First-principles data

crystal; space group; system; functional; remark; lowest plasmon energy ħω_p (highest-conductivity or averaged polarization) [eV]
Ni3GeS; Pnma; wavelength: 633, thickness: 10; r2SCAN+rVV10, for the best-conducting or the mean polarisation; above a zero of ε1 at 0.25 eV that is too damped to count; 19.93